Q: What does r²SCAN+rVV10 give for a gain peak (mostly the O-H stretch of weakly hydrogen-bonded OH bonded to Si) in the infrared difference spectrum (after less before, reacting groups only, field normal to the surface, 20 cm-1 line width) of the step Ga-O-H* + HfCl4 → Ga-O-HfCl3* + HCl (earlier: GaMe3 binds at O-H and loses Me as CH4, then H2O replaces the grafted group's Me with OH, releasing CH4 (twice)) on α-cristobalite SiO2(101) slab bearing 4.9 single silanols (≡Si-OH) per square nanometer of surface (1.6 nm² supercell) (remark: such values missed their lab check in r2SCAN+rVV10; the product may have lower forms)?
A: The ω_harm is 3742 cm⁻¹.